Computed values

DFT (r2SCAN) predicts that the (001) facet of orthorhombic nickel monosilicide (Pnma, no. 62) (11.3 Å film) has a mean density of states in a window of roughly ±0.2 eV centred on E<sub>F</sub> of 0.359 states/eV per atom.
DFT-LDA predicts that CoNiSi<sub>4</sub> (P4/mmm, no. 123) has a mean density of states in a window of roughly ±0.2 eV centred on E<sub>F</sub> of 0.180 states/eV per atom.
DFT (PBEsol) gives the (11-20) facet of CHfNTa (R3m, no. 160) (9.5 Å film) a mean density of states in a window of roughly ±0.2 eV centred on E<sub>F</sub> of 0.298 states/eV per atom.
RPBE predicts that Y3Ag2 (P4/mbm) has a mean density of states in a window of roughly ±0.2 eV centred on E<sub>F</sub> of 1.451 states/eV per atom.
vdW-DF predicts that the (100) facet of P<sub>2</sub>TaV (Imm2, no. 44) (8.1 Å film) has a mean density of states in a window of roughly ±0.2 eV centred on E<sub>F</sub> of 0.859 states/eV per atom.
DFT (PBEsol) predicts that CdPb (P-6m2, no. 187) has a mean density of states in a window of roughly ±0.2 eV centred on E<sub>F</sub> of 0.453 states/eV per atom.
DFT (PBEsol) predicts that a (100) thin film of GeSbTi (about 7 Å thick, with Bi for the outermost Sb) has a mean density of states in a window of roughly ±0.2 eV centred on E<sub>F</sub> of 0.789 states/eV per atom.
DFT (PBE) predicts that the (010) facet of Al<sub>6</sub>TiW (C2/m, no. 12) (7.6 Å film) has a mean density of states in a window of roughly ±0.2 eV centred on E<sub>F</sub> of 0.628 states/eV per atom.
DFT (r2SCAN) gives the (100) facet of C<sub>2</sub>N<sub>3</sub>Zr<sub>5</sub> (C2/m, no. 12) (7.3 Å film) a mean density of states in a window of roughly ±0.2 eV centred on E<sub>F</sub> of 0.263 states/eV per atom.
DFT (PBEsol) predicts that the (010) facet of B33 NiZr (Cmcm, no. 63) (9.9 Å film) has a mean density of states in a window of roughly ±0.2 eV centred on E<sub>F</sub> of 0.901 states/eV per atom.
PBE+D3(BJ) predicts that an isolated sheet of CuO<sub>2</sub>Sn (P4mm, no. 99) (2 layers) (remark: doubtful) has a mean density of states in a window of roughly ±0.2 eV centred on E<sub>F</sub> of 0.306 states/eV per atom.
vdW-DF2 gives TiWSi4 (F222) a mean density of states in a window of roughly ±0.2 eV centred on E<sub>F</sub> of 0.328 states/eV per atom.